Simulation summary

freestanding 10-cation-layer (010) slab cleaved from bulk C2/m β-Ga2O3, Miller indices referred to a 12.2 × 3.0 × 5.8 Å cell, 10 H2O adsorbed per 69 Å² surface cell on each side
functional: LDA on r2SCAN+rVV10 geometries
remark: not checked against measurements
energy relative to the bulk β (C2/m) phase and free H2O at 0 K: -371.4 meV per cation